| Compound | Symmetry | Theory | Remark | Result |
|---|---|---|---|---|
| monoclinic Y5ScAs6 | C2/m | r2SCAN | - | Y 4d PDOS at E_F (states/eV/Y atom) 0.090; Sc 3d PDOS at E_F (states/eV/Sc atom) 0.093; As 4s PDOS at E_F (states/eV/As atom) 0.00; As 4p PDOS at E_F (states/eV/As atom) 0.071 |
| cubic Ba4Cu3O6Se | Im-3m | r2SCAN | - | shear modulus G 50.2 GPa; Young's modulus of elasticity 128 GPa; transverse contraction ratio 0.28; theoretical density 6.29 g cm⁻³; bulk modulus 97.6 GPa; elastic anisotropy (universal index) 0.01 |
| hexagonal Sc3RuRh2Al3 | P-62m | r2SCAN | - | average volume of scandium atoms by Bader partitioning 10.7 Å^3; average volume of ruthenium atoms by Bader partitioning 30.6 Å^3; average volume of rhodium atoms by Bader partitioning 27.6 Å^3; average volume of aluminum atoms by Bader partitioning 10.9 Å^3 |
| Ba3MnS5 | I4/mcm | r2SCAN+rVV10 | - | in-plane electron effective mass m*_ab 5.6 m_0; electron effective mass along the c axis 1.6 m_0 |
| hexagonal SrGaAsO | P63mc | r2SCAN | - | average volume of strontium atoms by Bader partitioning 18.5 Å^3; average volume of gallium atoms by Bader partitioning 14.8 Å^3; average volume of arsenic atoms by Bader partitioning 32.1 Å^3; average volume of oxygen atoms by Bader partitioning 17.5 Å^3 |
| tetragonal SrPd2GeP | I4mm | r2SCAN | metallic, and in good metals electrons carry most of the heat | electronic thermal conductivity from the Wiedemann–Franz law at 300 K 26 W/m-K; Pugh's ratio B/G 2.20; compressional wave velocity 4.71 km s⁻¹; shear wave velocity 2.50 km s⁻¹; average speed of sound 2.80 km s⁻¹; Debye characteristic temperature 314 K; κ_min 0.77 W/m-K |
| monoclinic CaMg5Se6 | C2/m | r2SCAN | - | splitting of the top two valence bands 0.00 eV |
| VPd6Zn | P4/mmm | r2SCAN | - | Bader partial charge averaged over V sites 1.32 e; Bader partial charge averaged over Pd sites -0.31 e; Bader partial charge averaged over Zn sites 0.54 e |
| tetragonal Li2TlTaS4 | I-42m | r2SCAN | - | nearest-neighbour Ta–S distance 2.28 angstrom; nearest-neighbour Li–S distance 2.55 angstrom; nearest-neighbour Tl–S distance 3.18 angstrom |
| monoclinic MnTeS2 | P2/m | r2SCAN+rVV10 | - | number of electrons in occupied 3d states per Mn atom 5.3; occupied Mn 3d band centre relative to E_F -3.87 eV; number of electrons in occupied 5s states per Te atom 1.9; occupied Te 5s band centre relative to E_F -11.23 eV; number of electrons in occupied 5p states per Te atom 4.0; occupied Te 5p band centre relative to E_F -2.83 eV |
| CoSc7Cl12 | R-3 | r2SCAN | - | elastic modulus c11 56.6 GPa; elastic modulus c12 15.6 GPa; elastic modulus c13 13.3 GPa; elastic modulus c33 61.6 GPa; elastic modulus c44 19.2 GPa; elastic modulus c14 4.9 GPa |
| Ca3Ga2Ge4O14 | C2 | r2SCAN | - | hole effective mass m_h* at 24° from [001] 6.6 m_0; effective mass of holes in a direction inclined at 6° to [101] 9.5 m_0; m*_h,b 16 m_0 |
| MgZrNi2Sb2 | I-42d | r2SCAN shifted to the HSE06 gap | - | refractive index in the long-wavelength limit 4.30; optical dielectric constant 18.5; refractive index at a wavelength of 589 nm 4.35; long-wavelength birefringence 0.062; Δn(589 nm) 0.574; photon energy at which the direct absorption coefficient reaches 1 μm⁻¹ 1.10 eV |
| monoclinic Cu2PdF8 | C2/m | r2SCAN+U+rVV10 | - | number of electrons in occupied 3d states per Cu atom 9.1; mean energy of the filled copper 3d states measured from the valence band edge -2.38 eV; number of electrons in occupied 4d states per Pd atom 7.5; mean energy of the filled palladium 4d states measured from the valence band edge -3.36 eV; number of electrons in occupied 2p states per F atom 5.6; mean energy of the filled fluorine 2p states measured from the valence band edge -2.66 eV |
| tetragonal Rb5RuO4 | P4/nmm | HSE06 | - | calculated electronic band gap 0.07 eV |
| hexagonal Fe2Ge | P-62m | r2SCAN | - | interband ε_2 at 3 eV 10; interband ε_2 at 5 eV 10 |